Simulation summary

ScHf2N3 [P-3m1]
functional: OFR2
electronic density of states near the Fermi level (within about 0.2 eV): 0.252 states/eV per atom